At the HSEsol+SOC level, the (110) face of ordered Ge0.25Si0.75 (I-42d, No. 122) (H-passivated thin film, t = 7.8 Å) shows a calculated smallest valence-to-conduction band gap at the same k-point of 1.781 eV.